DFT-r2SCAN gives BaRhCu2 [R3m] a mean density of states in a window of roughly ±0.2 eV centred on E_F of 0.464 states/eV per atom and a mean carrier speed at the Fermi energy of 5.495 10⁵ m/s.
HSEsol predicts that MoAlSb [I4mm] has a mean density of states in a window of roughly ±0.2 eV centred on E_F of 0.054 states/eV per atom.
DFT-PBEsol predicts that the (100) face of V-phase Sc2AlSi2 (thickness t = 13.1 Å) has a mean density of states in a window of roughly ±0.2 eV centred on E_F of 0.471 states/eV per atom.
DFT-HSE06 predicts that Co2Pd3Ni4 [C2/m] has a mean density of states in a window of roughly ±0.2 eV centred on E_F of 0.314 states/eV per atom, a spin polarisation of the electronic states near the Fermi level of -38.65 % and a largest local spin magnetic moment μ_spin of 2.343 μB.
DFT-PBEsol gives the (100) face of La5P4Sb [C2/m] (thickness t = 12.4 Å) a mean density of states in a window of roughly ±0.2 eV centred on E_F of 0.273 states/eV per atom.
DFT-r2SCAN gives the (100) face of YIr4Ge6 [I-42m] (thickness t = 9.9 Å) a mean density of states in a window of roughly ±0.2 eV centred on E_F of 0.361 states/eV per atom.
DFT-PBEsol gives the (10-10) face of LaYP2 [R-3m] (thickness t = 10.6 Å) a mean density of states in a window of roughly ±0.2 eV centred on E_F of 0.357 states/eV per atom.
vdW-DF gives the (100) surface of Co2AgCu [I4/mmm] (3.6 Å film) a mean density of states in a window of roughly ±0.2 eV centred on E_F of 1.167 states/eV per atom and a largest local spin magnetic moment μ_spin of 1.824 μB.
mBEEF gives a slab model of the (001) surface of Au3Ag6In2 (thickness ≈ 10 Å, indices referred to the ordered cell) (remark: doubtful) a mean density of states in a window of roughly ±0.2 eV centred on E_F of 0.284 states/eV per atom.
DFT-PBEsol gives the (110) surface of Ru4FeGa5 [P4/mmm] (4.2 Å film) a mean density of states in a window of roughly ±0.2 eV centred on E_F of 0.979 states/eV per atom and a largest local spin magnetic moment μ_spin of 2.416 μB.
r²SCAN+rVV10 predicts that ZrNbCGe [P-3m1] has a mean density of states in a window of roughly ±0.2 eV centred on E_F of 0.368 states/eV per atom.
DFT-HSE06 gives the (010) face of La2Mn2CGe2 [C2/m] (thickness t = 4.1 Å) a mean density of states in a window of roughly ±0.2 eV centred on E_F of 0.411 states/eV per atom, a spin polarisation of the electronic states near the Fermi level of -9.34 % and a largest local spin magnetic moment μ_spin of 3.257 μB.
DFT (LDA) gives a slab model of the (10-10) surface of Sc3Ru2NiSn3 (ca. 13 Å thick, in the ordered crystal's own setting, outermost Sc sites occupied by Hf) a mean density of states in a window of roughly ±0.2 eV centred on E_F of 0.646 states/eV per atom.
DFT-HSE06 predicts that Fe4Pt [I4/m] has a mean density of states in a window of roughly ±0.2 eV centred on E_F of 0.351 states/eV per atom, a spin polarisation of the electronic states near the Fermi level of -41.34 % and a largest local spin magnetic moment μ_spin of 3.143 μB.
DFT-r2SCAN gives the (100) surface of Nb6WPd [I4/mmm] (6.9 Å film) a mean density of states in a window of roughly ±0.2 eV centred on E_F of 1.227 states/eV per atom.
DFT (LDA) predicts that the (110) surface of Ti5Ni3 [P4/mmm] (6.3 Å film) has a mean density of states in a window of roughly ±0.2 eV centred on E_F of 1.585 states/eV per atom.